Computed values

Q: What does r2SCAN give for CaPt3Sn2 (space group P6/mmm)?
A: The shortest Pt–Sn bond length is 2.71 angstrom and the shortest Ca–Sn bond length is 3.33 angstrom.